Calculated properties

crystal, system, method, remark, surface energy [J/m²]
(112) surface of tetragonal (P42/nmc) ZrO2, "indexed on the primitive cell, bare, lowest termination found", r2SCAN+rVV10, not checked against measurements, 1.91